Simulation summary

Crystal  Space group  Method  Remark  Result
TaRhGa  P6̄2m, no. 189  DFT (r2SCAN)  metallic, and in good metals electrons carry most of the heat  κ_e at 300 K (Wiedemann–Franz, PBEsol) 9.2 W/m-K; B/G 2.31; longitudinal sound velocity 5.19 km/s; transverse wave speed c_T 2.72 km/s; average speed of sound 3.04 km/s; Debye temp. 365 K; amorphous limit of the lattice thermal conductivity 0.96 W/m-K
Ti2MoSb  P4/mmm  DFT (r2SCAN)  metallic, and in good metals electrons carry most of the heat  κ_e (Wiedemann–Franz, 300 K) 23 W/m-K; B/G 2.22; longitudinal sound velocity 5.70 km/s; transverse wave speed c_T 3.02 km/s; average speed of sound 3.38 km/s; Debye temp. 389 K; amorphous limit of the lattice thermal conductivity 0.98 W/m-K
HfTiCSb  P6₃mc, no. 186  DFT (r2SCAN)  metallic, and in good metals electrons carry most of the heat  κ_e (Wiedemann–Franz, 300 K) 26 W/m-K; B/G 2.70; longitudinal sound velocity 4.90 km/s; transverse wave speed c_T 2.44 km/s; average speed of sound 2.74 km/s; Debye temp. 323 K; amorphous limit of the lattice thermal conductivity 0.85 W/m-K
HfTa3C4  Pm-3m  DFT (r2SCAN)  metallic, and in good metals electrons carry most of the heat  κ_e (Wiedemann–Franz, 300 K) 37 W/m-K; B/G 1.39; longitudinal sound velocity 6.65 km/s; transverse wave speed c_T 4.03 km/s; average speed of sound 4.45 km/s; Debye temp. 589 K; amorphous limit of the lattice thermal conductivity 1.6 W/m-K
Sr₂Pb₃  P4/mbm, no. 127  DFT (r2SCAN)  metallic, and in good metals electrons carry most of the heat  κ_e (Wiedemann–Franz, 300 K) 12 W/m-K; B/G 2.24; longitudinal sound velocity 2.69 km/s; transverse wave speed c_T 1.43 km/s; average speed of sound 1.59 km/s; Debye temp. 145 K; amorphous limit of the lattice thermal conductivity 0.29 W/m-K
Sc₃Zn₃N  Fd3̄m, no. 227  DFT (r2SCAN)  metallic, and in good metals electrons carry most of the heat  κ_e (Wiedemann–Franz, 300 K) 7.5 W/m-K; B/G 1.33; longitudinal sound velocity 6.50 km/s; transverse wave speed c_T 3.99 km/s; average speed of sound 4.40 km/s; Debye temp. 526 K; amorphous limit of the lattice thermal conductivity 1.3 W/m-K
Nb₂W  I4/mmm, no. 139  DFT (r2SCAN)  metallic, and in good metals electrons carry most of the heat  κ_e (Wiedemann–Franz, 300 K) 61 W/m-K; B/G 4.84; longitudinal sound velocity 4.76 km/s; transverse wave speed c_T 1.91 km/s; average speed of sound 2.17 km/s; Debye temp. 250 K; amorphous limit of the lattice thermal conductivity 0.72 W/m-K
TbAgSn  P63mc  DFT (r2SCAN)  metallic, and in good metals electrons carry most of the heat  κ_e (Wiedemann–Franz, 300 K) 23 W/m-K; B/G 1.71; longitudinal sound velocity 3.95 km/s; transverse wave speed c_T 2.27 km/s; average speed of sound 2.52 km/s; Debye temp. 261 K; amorphous limit of the lattice thermal conductivity 0.57 W/m-K
B19 VPt  -  DFT (r2SCAN)  metallic, and in good metals electrons carry most of the heat  κ_e (Wiedemann–Franz, 300 K) 27 W/m-K; B/G 1.86; longitudinal sound velocity 5.18 km/s; transverse wave speed c_T 2.90 km/s; average speed of sound 3.23 km/s; Debye temp. 396 K; amorphous limit of the lattice thermal conductivity 1.0 W/m-K
Sc₄Sn₂CN  P3̄m1, no. 164  DFT (r2SCAN)  metallic, and in good metals electrons carry most of the heat  κ_e (Wiedemann–Franz, 300 K) 31 W/m-K; B/G 1.46; longitudinal sound velocity 6.29 km/s; transverse wave speed c_T 3.77 km/s; average speed of sound 4.17 km/s; Debye temp. 477 K; amorphous limit of the lattice thermal conductivity 1.1 W/m-K
Y₃RuAu₂  P4/mmm, no. 123  DFT (r2SCAN)  metallic, and in good metals electrons carry most of the heat  κ_e (Wiedemann–Franz, 300 K) 41 W/m-K; B/G 2.63; longitudinal sound velocity 3.98 km/s; transverse wave speed c_T 2.00 km/s; average speed of sound 2.25 km/s; Debye temp. 239 K; amorphous limit of the lattice thermal conductivity 0.57 W/m-K
TiZnAl₂  P4/mmm, no. 123  DFT (r2SCAN)  metallic, and in good metals electrons carry most of the heat  κ_e (Wiedemann–Franz, 300 K) 110 W/m-K; B/G 1.30; longitudinal sound velocity 7.16 km/s; transverse wave speed c_T 4.41 km/s; average speed of sound 4.87 km/s; Debye temp. 587 K; amorphous limit of the lattice thermal conductivity 1.5 W/m-K
BaPt3Si  P4mm  DFT (r2SCAN)  metallic, and in good metals electrons carry most of the heat  κ_e (Wiedemann–Franz, 300 K) 52 W/m-K; B/G 2.63; longitudinal sound velocity 3.88 km/s; transverse wave speed c_T 1.95 km/s; average speed of sound 2.19 km/s; Debye temp. 241 K; amorphous limit of the lattice thermal conductivity 0.59 W/m-K
Dy₃SnC  Pm3̄m, no. 221  DFT (r2SCAN)  metallic, and in good metals electrons carry most of the heat  κ_e (Wiedemann–Franz, 300 K) 22 W/m-K; B/G 1.31; longitudinal sound velocity 4.51 km/s; transverse wave speed c_T 2.78 km/s; average speed of sound 3.06 km/s; Debye temp. 320 K; amorphous limit of the lattice thermal conductivity 0.69 W/m-K
Ti4GaC3  P63/mmc  DFT (r2SCAN)  metallic, and in good metals electrons carry most of the heat  κ_e (Wiedemann–Franz, 300 K) 38 W/m-K; B/G 1.26; longitudinal sound velocity 8.62 km/s; transverse wave speed c_T 5.36 km/s; average speed of sound 5.90 km/s; Debye temp. 770 K; amorphous limit of the lattice thermal conductivity 2.1 W/m-K
CaIrSn2  Cmcm  DFT (r2SCAN)  metallic, and in good metals electrons carry most of the heat  κ_e (Wiedemann–Franz, 300 K) 34 W/m-K; B/G 1.95; longitudinal sound velocity 4.04 km/s; transverse wave speed c_T 2.23 km/s; average speed of sound 2.48 km/s; Debye temp. 263 K; amorphous limit of the lattice thermal conductivity 0.60 W/m-K